With HSE03, we obtain for Se3S5 (space group P1) (remark: doubtful: it includes the strain energy of another functional's geometry) a ΔH_mix from the C2221 end members Se and S of 26.43 meV per atom.